rock-salt MgS (Fm-3m), +3.6% shear strain between [001] and [110] by GGA-PBE -> average high-frequency dielectric constant 5.421, static refractive index n(0) averaged over directions 2.328 [expt.: unstrained MgS (Fm-3m): refractive index 2.271 (at 589 nm, 298 K); unstrained MgS (rock salt, Fm-3m): electronic permittivity 5.1]